Computed values

With r2SCAN, we obtain for Sn3HfO8 in C222 (-2.25% equibiaxial strain in (001), other strain components zero) an electron band mass of 0.35 m_0. Calculations on HfZrO4 in P21/m (+1% uniaxial strain along [100], other dimensions held) with PBEsol yield an electron band mass of 0.84 m_0. Calculations on ordered Hf0.25Ti0.75O2 in P2/m (biaxial ε_∥ = -1.5%, (100) plane) with LDA (remark: doubtful) yield an electron band mass of 0.88 m_0. With r2SCAN, we obtain for ordered Sn0.5Ge0.5C in Cm (biaxial ε_∥ = +0.5%, (001) plane) an electron band mass of 0.18 m_0. Calculations on CdHg5S6 in C2 with PBE yield an electron band mass of 0.47 m_0. With LDA, we obtain for WMo3Se8 in P-6m2 an electron band mass of 0.62 m_0. Calculations on Ti2ZrBa3O9 in Pmm2 (biaxial ε_∥ = +3.6%, (001) plane) with r2SCAN yield an electron band mass of 0.88 m_0. With PBE, we obtain for LuBi2O4Cl in P4/mmm an electron band mass of 0.26 m_0. With PBE, we obtain for Ga6PAs5 in P3m1 an electron band mass of 0.03 m_0. Calculations on Pb2HfTiO6 in P4/mmm (at 3 GPa) with PBEsol (remark: doubtful) yield an electron band mass of 0.72 m_0. Calculations on ordered Ge0.2Si0.8C in Cm (at 4 GPa) with PBE (remark: doubtful) yield an electron band mass of 0.30 m_0. Calculations on InCu2ScO4 in C2/m (+3% uniaxial deformation along [001]) with r2SCAN yield an electron band mass of 0.54 m_0. With LDA, we obtain for ordered Cs0.5Rb1.5Se3 in Cm (biaxial ε_∥ = -4.5%, (001) plane) an electron band mass of 0.50 m_0. Calculations on ordered PbZr0.5Ti0.5O3 in P4mm with PBEsol (remark: doubtful) yield an electron band mass of 0.83 m_0. With PBE, we obtain for Sc7GaN8 in C2/m (remark: doubtful: the gap is so narrow that the bands may be inverted) an electron band mass of 0.27 m_0. Calculations on ordered ZnScAl0.5Ga0.5O4 in Pm with PBE yield an electron band mass of 0.38 m_0. Calculations on ordered PbZr0.5Hf0.5O3 in R3m (-0.8% uniaxial deformation along [0001]) with LDA yield an electron band mass of 0.32 m_0. Calculations on ZnLiP in F-43m (biaxial ε_∥ = -1%, (001) plane) with PBE yield an electron band mass of 0.32 m_0. With PBEsol, we obtain for BiTlCs2F6 in Fm-3m an electron band mass of 0.45 m_0. Calculations on Cd3ZnSe4 in Cm (-1% biaxial strain in the (010) plane) with PBEsol yield an electron band mass of 0.06 m_0. With rev-vdW-DF2, we obtain for SnPt2ZrS8 in P2 (remark: doubtful) an electron band mass of 1.19 m_0. With r2SCAN, we obtain for GaIn6P7 in R3m (-2.4% biaxial strain in the (0001) plane) an electron band mass of 0.11 m_0. With PBEsol, we obtain for GaNaTe2 in I-42d (fixed AgGaTe2 cell) an electron band mass of 0.23 m_0. With PBE, we obtain for Zn3Be3SSe5 in P3m1 an electron band mass of 0.22 m_0. Calculations on HfSiC2 in P3m1 with WC yield an electron band mass of 0.65 m_0. Calculations on ordered Hf0.75Zr0.25O2 in Pmm2 (+1.6% equibiaxial strain in (100), other strain components zero) with PBEsol yield an electron band mass of 0.99 m_0. With PBEsol, we obtain for HgCs2Cl4 in P2_1 an electron band mass of 0.64 m_0. Calculations on Zn8S5Se3 in P3m1 (+2% biaxial strain in the (0001) plane) with GLLB-SC yield an electron band mass of 0.17 m_0. Calculations on Ba2TiSnO6 in P4/mmm with r2SCAN yield an electron band mass of 0.39 m_0. Calculations on CoLiOSe in R3m with PBEsol yield an electron band mass of 1.90 m_0. Calculations on BiNaS2 in I4_1/amd (+3% equibiaxial strain in (001), other strain components zero) with rVV10 yield an electron band mass of 0.16 m_0. Calculations on GaAlAs2 in Cm (+2% biaxial strain in the (001) plane, other dimensions held) with LDA yield an electron band mass of 0.05 m_0.